r2SCANh predicts that rock-salt CaO in Fm-3m has a calculated direct band gap of 5.48 eV, a calculated density of 3.39 g/cc and an energy relative to competing phases of -973 meV per atom. In experiments on CaO (Fm-3m), the smallest direct gap is 6.88 eV (NaCl type, single crystal, 2 K, direct gap at X point) and the density is 3.32 g/cm³ (theoretical density).
LDA gives copper zinc silicon sulfide in #31 a TDDFT reflectance at 58.4 nm of 9.4 %, a TDDFT reflectance at 30.4 nm of 0.27 %, an inverse absorption coefficient α⁻¹ at 58.4 nm from time-dependent density functional theory of 15.5 nm and an inverse absorption coefficient α⁻¹ at 30.4 nm from time-dependent density functional theory of 52.1 nm.
r2SCAN+rVV10 predicts that ScTiSn in #129 has a magnetic moment per atom of 0.00 μ_B/atom.
a photodiode's simulation (drift-diffusion, with HSE06's gap and AMSET on r2SCAN's bands) predicts that Mg2Te3O8 in #15 has a PD bandwidth of 0.69 GHz, a η × f_3dB of 0.69 GHz, a saturation photocurrent per unit area of 114.0 A/cm² and a QE (λ = 248 nm) of 100 %.
r2SCAN+rVV10 gives Pd5HgZn2 in I4/mmm a calculated density of 12.11 g/cc, an energy relative to competing phases of -16 meV per atom, an E_coh of 3.73 eV atom⁻¹ and an electronic density of states at the Fermi level N(E_F) of 0.22 per eV per atom.
HSE06 gives Mg3SnO in #221 a calculated band gap of 0.00 eV.
HSE06 predicts that Ca3SbBO3 in #194 has a calculated direct band gap of 3.22 eV.
HSE06, on the structure from r2SCAN+U, of the electrons alone, at long wavelengths gives double perovskite Pr2NiMnO6 a double refraction of 0.034 and an index of refraction of 2.379.